HSE06 on r2SCAN geometries gives an In atom (bonded to 6 O; 3.26 Å from the defect) at an O vacancy (charge +2; the missing O was bonded to 2 Ga and 1 Zn; nearest metals Zn at 2.3 Å, Ga at 2.5 Å, Ga at 2.7 Å, In at 3.3 Å and Ga at 3.8 Å) in amorphous InGaZnO4 of low density (5.24 g/cm³) (remark: such values missed their lab check, which had only other elements; a learned potential made the glass; includes a lasting rearrangement of the glass) a ¹¹⁵In NQCC (C_Q) of -337 MHz.